Computed values

According to r2SCAN, Hf4BN3 in P63/mmc has an E_form of -1.46 eV atom⁻¹.
According to diffusion Monte Carlo on cohesion (with LDA's fixed nodes), BaTe2O6 in Cmcm has a DMC cohesive energy of 4.04 eV atom⁻¹.
At the r2SCAN level, the (010) face of K2SrCdSb2 in Pmc21 shows an ionization energy of 1.96 eV.
At the r2SCAN level, C15 TaV2 in Fd-3m shows a −ΔE_rxn for N2 uptake of 6.07 eV per molecule and a N2 uptake by weight in the first reaction step of 4.1 %.
At the r2SCAN level, Co2RhS4 in Imma shows a ρ_calc of 5.16 g/cc, an energy relative to competing phases of 7 meV atom⁻¹ and an atomisation energy per atom of 4.39 eV atom⁻¹.
At the r²SCAN+DMFT at 600 K with a fixed double counting, paramagnetic level, Fe3Pt4Al in P4/mmm (double counting: fixed, kelvin: 600) shows a DMFT gap in the paramagnetic phase of 0.0 eV, a largest long-lived local moment of the paramagnet along a single axis from dynamical mean-field theory of 2.63 Bohr magnetons and a largest equal-time local moment along one axis in DMFT of 2.83 Bohr magnetons.
According to PBEsol+DMFT at 600 K with J = 0.4 eV and a fixed double counting, VMn2B4 in Immm (j: 0.4, double counting: fixed, bands: pbesol, kelvin: 600) has a smaller of the magnetic-ion shares of the valence and conduction band edge states in DMFT, taken as 0 when no gap exists or a wide band sets it of 0.00 %.
At the r2SCAN level, La3RuSi3 in C2/m (remark: the magnetic order is undecided) shows a magnetic moment of 0.00 Bohr magnetons per atom.
According to r2SCAN, SrY2Te4 in P2/m has an E_form of -1.79 eV atom⁻¹.
According to r2SCAN, the (102) face of Li2BaTe2 in I4/mmm has a specific surface energy of 0.36 J m-2.
At the r2SCAN level, the (100) face of CdO in Fm-3m shows a specific surface energy of 0.77 J m-2. In experiments on CdO (Fm-3m), the mean surface energy is 0.5 J/m² (rough surface enthalpy from heat of dissolution of powder, heat of solution calorimetry).
At the r2SCAN level, Fe3CoGa in R-3m shows an E_form of -0.14 eV atom⁻¹.